NbMoCuAl3 (R3m) by DFT-PBEsol -> density of states within about 0.2 eV of the Fermi level 0.315 states/eV per atom, shear modulus (Hill average) 120.1 GPa, Young's modulus (Hill average) 291.9 GPa, elastic constant C11 320.4 GPa, elastic constant C12 84.45 GPa, elastic constant C13 89.72 GPa
AlAg2 (I4/mmm) by DFT-r2SCAN -> density of states within about 0.2 eV of the Fermi level 0.225 states/eV per atom
Hf2Ta2C3N (Pmmm, No. 47) by DFT-PBEsol -> density of states within about 0.2 eV of the Fermi level 0.224 states/eV per atom, shear modulus (Hill average) 204.9 GPa, Young's modulus (Hill average) 497.7 GPa, Poisson's ratio (Hill average) 0.215, longitudinal speed of sound in a polycrystal 6.350 km/s, transverse speed of sound in a polycrystal 3.827 km/s
In2P3N5 (I-4m2, No. 119), at 2 GPa by DFT-PBEsol -> density of states within about 0.2 eV of the Fermi level 0.282 states/eV per atom